Computed values

Q: What does PBE+D3(BJ) give for a 2D slab of InTe (R3m) (N = 3 layers) (remark: doubtful)?
A: The ionization potential is 4.88 eV.